Simulation summary

1. Pt$_3$NiTe$_8$ (C2/m): r²SCAN+rVV10 nearest neighbours (Ni–Te) 2.62 Å, nearest neighbours (Pt–Te) 2.68 Å
2. Cu$_2$NiY$_6$ (Immm): r2SCAN nearest neighbours (Cu–Cu) 2.26 Å, nearest neighbours (Y–Cu) 2.77 Å, nearest neighbours (Y–Ni) 2.88 Å
3. GaI$_2$Cl (P-1): r²SCAN+rVV10 nearest neighbours (Ga–Cl) 2.15 Å, nearest neighbours (Ga–I) 2.48 Å
4. Ba2Ca2Mg15 (R-3m): r2SCAN nearest neighbours (Mg–Mg) 3.09 Å, nearest neighbours (Ca–Ca) 3.25 Å, nearest neighbours (Ba–Ca) 3.75 Å
5. Ni$_7$Co$_2$La$_3$ (R-3m): r2SCAN nearest neighbours (Co–Ni) 2.45 Å, nearest neighbours (Ni–Ni) 2.50 Å, nearest neighbours (La–Co) 2.90 Å, nearest neighbours (La–Ni) 2.90 Å
6. Mg30ZnVO32 (P4/mmm): r²SCAN+U nearest neighbours (Mg–O) 2.07 Å, nearest neighbours (Zn–O) 2.13 Å, nearest neighbours (V–O) 2.14 Å
7. Y2NiPtBi2 (Pm): r2SCAN nearest neighbours (Ni–Bi) 2.76 Å, nearest neighbours (Y–Ni) 2.81 Å, nearest neighbours (Y–Pt) 2.85 Å, nearest neighbours (Pt–Bi) 2.86 Å
8. GaPbCl$_3$ (C2/m): r²SCAN+rVV10 nearest neighbours (Ga–Cl) 2.74 Å, nearest neighbours (Pb–Cl) 2.90 Å
9. SnErRbTe$_3$ (P2$_1$/m): r²SCAN+rVV10 nearest neighbours (Sn–Te) 2.83 Å, nearest neighbours (Er–Te) 3.01 Å, nearest neighbours (Rb–Te) 3.61 Å
10. BaSrCu2S2F2 (P4mm): r2SCAN nearest neighbours (Cu–S) 2.41 Å, nearest neighbours (Sr–F) 2.46 Å, nearest neighbours (Ba–F) 2.61 Å
11. C$_{16}$H$_{11}$AgF$_2$N$_3$O$_2$P (P-1): r²SCAN+rVV10 nearest neighbours (C–H) 1.08 Å, nearest neighbours (C–N) 1.15 Å, nearest neighbours (C–C) 1.22 Å, nearest neighbours (P–O) 1.47 Å, nearest neighbours (P–F) 1.58 Å, nearest neighbours (Ag–N) 2.16 Å
12. In$_2$Ba$_6$O (P2$_1$/c): r2SCAN nearest neighbours (Ba–O) 2.73 Å, nearest neighbours (Ba–In) 3.46 Å
13. Sc3PdN (Cmcm): r2SCAN nearest neighbours (Sc–N) 2.23 Å, nearest neighbours (Sc–Pd) 2.80 Å
14. H$_2$SeO$_3$ (P2$_1$2$_1$2$_1$): r²SCAN+rVV10 nearest neighbours (H–O) 0.99 Å, nearest neighbours (Se–O) 1.66 Å
15. Sr$_6$Ba$_7$ (Cm): r2SCAN nearest neighbours (Ba–Ba) 3.99 Å, nearest neighbours (Sr–Sr) 4.01 Å, nearest neighbours (Ba–Sr) 4.25 Å
16. PdCa$_8$N$_4$ (F-43m): r2SCAN nearest neighbours (Ca–N) 2.45 Å, nearest neighbours (Ca–Pd) 2.65 Å
17. Pu$_4$AgO$_{12}$ (P-1): r²SCAN+U nearest neighbours (Pu–O) 1.81 Å, nearest neighbours (Ag–O) 2.00 Å
18. ZrInMnTe$_3$ (Cmcm): r²SCAN+rVV10 nearest neighbours (Mn–Te) 2.66 Å, nearest neighbours (Zr–Te) 2.95 Å, nearest neighbours (In–Te) 3.40 Å
19. UCe$_2$Tl$_3$Se$_6$ (C2/m): r²SCAN+rVV10 nearest neighbours (U–Se) 2.94 Å, nearest neighbours (Ce–Se) 2.98 Å, nearest neighbours (Tl–Se) 3.31 Å
20. CuCdCl$_4$·4H$_2$O (P-1): r²SCAN+rVV10 nearest neighbours (O–H) 0.97 Å, nearest neighbours (Cu–O) 1.93 Å, nearest neighbours (H–Cl) 2.25 Å, nearest neighbours (Cu–Cl) 2.32 Å, nearest neighbours (Cd–Cl) 2.60 Å
21. TiBa$_4$As$_4$ (P4$_2$/nmc): r²SCAN+rVV10 nearest neighbours (Ti–As) 2.48 Å, nearest neighbours (Ba–As) 3.34 Å
22. TaAlBaO$_5$ (C2/c): r2SCAN nearest neighbours (Al–O) 1.79 Å, nearest neighbours (Ta–O) 1.95 Å, nearest neighbours (Ba–O) 2.58 Å
23. GaZn$_3$Ba$_2$ (Fmmm): r2SCAN nearest neighbours (Zn–Ga) 2.53 Å, nearest neighbours (Ba–Zn) 3.51 Å
24. Fe$_2$AgF$_8$ (C2/m): r²SCAN+U nearest neighbours (Fe–F) 1.90 Å, nearest neighbours (Ag–F) 2.03 Å
25. Ir$_8$Ni$_2$V (C2/m): r2SCAN nearest neighbours (Ir–Ir) 2.62 Å, nearest neighbours (Ni–Ir) 2.63 Å, nearest neighbours (V–Ir) 2.65 Å
26. NiFe$_4$W (F-43m): r2SCAN nearest neighbours (Fe–Fe) 2.33 Å, nearest neighbours (Fe–Ni) 2.73 Å, nearest neighbours (W–Fe) 2.73 Å
27. CaSr$_4$Ba (P4/mmm): r2SCAN nearest neighbours (Sr–Ca) 4.05 Å, nearest neighbours (Sr–Sr) 4.16 Å, nearest neighbours (Ba–Sr) 4.26 Å
28. Ga$_2$AuNiTe$_4$ (I-4): r²SCAN+rVV10 nearest neighbours (Ni–Te) 2.50 Å, nearest neighbours (Ga–Te) 2.65 Å, nearest neighbours (Au–Te) 2.71 Å
29. Y$_2$CBr$_2$ (P-3m1): r²SCAN+rVV10 nearest neighbours (Y–C) 2.54 Å, nearest neighbours (Y–Br) 2.89 Å
30. SnYSi (Cmcm): r2SCAN nearest neighbours (Si–Si) 2.45 Å, nearest neighbours (Sn–Sn) 2.91 Å, nearest neighbours (Y–Si) 3.02 Å
31. CoFeHf$_2$ (P4/mmm): r2SCAN nearest neighbours (Hf–Fe) 2.72 Å, nearest neighbours (Hf–Co) 2.74 Å
32. MnP-type rhodium germanide: r2SCAN nearest neighbours (Rh–Ge) 2.47 Å